Calculated properties

| Formula | Case | Method | Result |
|---|---|---|---|
| gas-phase ligand exchange B(CH3)3 + Si(CH3)3(N(CH3)2) → B(CH3)2(N(CH3)2) + Si(CH3)4 | - | ωB97X-D3(BJ) | r(B–N) for the bond formed in the first product 1.41 angstrom; Mayer bond order of the first product's new boron–nitrogen bond 1.37; Hirshfeld atomic charge of boron in product 1 0.17 e; new Si–C bond length in the second product 1.88 angstrom; Mayer bond index for the Si-C bond formed in the second product 1.12; Hirshfeld (stockholder) charge on the second product's Si atom 0.39 e |
| the gas-phase protolysis BBr3 + (CH3)2NNH2 → BBr2NHN(CH3)2 + HBr | - | ωB97X-D3(BJ) | r(B–N) for the bond formed in the first product 1.39 angstrom; Mayer bond order of the first product's new boron–nitrogen bond 1.52; Hirshfeld atomic charge of boron in product 1 0.12 e; new H–Br bond length in the second product 1.42 angstrom; Mayer bond index for the H-Br bond formed in the second product 0.99 |
| first transition state in the aqueous cleavage of the B-N bond of B(NH2)2-NHB(NH2)2 (a cluster model of boron nitride) by water | 3 further explicit waters, in pure water, associative path; at this point: B-O forms | B3LYP-D4/C-PCM | d(B–N) for the bond to the leaving group 1.435 angstrom; imag. freq. (abs. value) 218 cm-1; forming B–O bond distance 2.304 angstrom; angle between the forming bond and the leaving-group bond 101 degrees |